Within LAK on r²SCAN geometries, a Zn atom (bonded to 4 O and 1 H; to 5 O without the defect; 1.96 Å from the defect) at an O vacancy holding one H (charge +1; as H on metal; the missing O was bonded to 1 In, 1 Ga and 2 Zn; nearest metals Ga at 1.8 Å, Zn at 2.0 Å, In at 2.1 Å, Zn at 2.7 Å and Zn at 3.0 Å) in a-In–Ga–Zn–O with cation ratio In:Ga:Zn = 5:1:6 (remark: such values missed their lab check; a learned potential made the glass) is found to have a QCC C_Q for Zn-67 of -12.8 MHz.
Within BEEF-vdW on rescaled rev-vdW-DF2 geometries, Si in place of one Ru atom 3.0 Å below the Ru(10-10) surface (remark: the same calculation in rev-vdW-DF2 missed its lab check on pure metals) is found to have an E_sub (Si replacing Ru, solid Si and Ru as references) of -0.30 eV and a segregation energy E_seg with respect to the same type of site at a depth of 4.6 Å (negative if this site is favoured) of 0.08 eV.